Computed values

IrNi(100) slab (C2/m, No. 12), terminated by IrNi over IrNi by r2SCAN -> tensile surface stress averaged over directions 4.1 N/m
InNi4Sr2Sb3(112) slab (P-4m2, No. 115), terminated by NiSb over Sr2Ni2InSb by r2SCAN -> tensile surface stress averaged over directions -0.1 N/m